Calculated properties

MnTaO4(100) surface (space group Cmmm, orthorhombic) by DFT (r2SCAN) -> ionization energy 6.41 eV
Rb3Mo2N5(01-12) surface (space group R-3c, rhombohedral) by DFT (r2SCAN) -> ionization energy 3.35 eV